{"compound": "a-SiO₂ (4.1 Si-CH₃/nm²)", "system": "C atom (in C5H8O2; bonded to 3 H and C; one of 2 alike) of reacted acetylacetone (enol) (turned into C6H11O2 (with CH3 from the slab, on Si)), adsorption density 0.69 nm⁻²", "method": "r2SCAN ΔSCF on r2SCAN+rVV10 geometries", "remark": "not checked against measurements; one small patch, and a learned potential made the glass; other products may be lower", "core-level C 1s binding-energy shift (relative to C bonded to 3 H and C in gaseous Hacac, a mean over 2 such atoms) [eV]": -1.21, "initial-state part of the C 1s shift (relative to C bonded to 3 H and C in gaseous Hacac, a mean over 2 such atoms) [eV]": -0.66, "final-state (screening) part of the C 1s shift (relative to C bonded to 3 H and C in gaseous Hacac, a mean over 2 such atoms) [eV]": -0.55}
{"compound": "Ru(0001) with a quarter monolayer of atomic oxygen adsorbed at hcp hollows in a (2×2) arrangement", "system": "C atom (bonded to H and 2 C, and to Ru of the surface; one of 4 alike) of intact adsorbed benzaldehyde, adsorption density 0.99 nm⁻²", "method": "r2SCAN ΔSCF on r2SCAN+rVV10 geometries", "remark": "not checked against measurements; a bond of the surface opens", "core-level C 1s binding-energy shift (relative to C bonded to H and 2 C in gaseous benzaldehyde, a mean over 4 such atoms, after adding the adsorbate-free surface's work function) [eV]": -1.60, "initial-state part of the C 1s shift (relative to C bonded to H and 2 C in gaseous benzaldehyde, a mean over 4 such atoms, after adding the adsorbate-free surface's work function) [eV]": 1.14, "final-state (screening) part of the C 1s shift (relative to C bonded to H and 2 C in gaseous benzaldehyde, a mean over 4 such atoms, after adding the adsorbate-free surface's work function) [eV]": -2.74}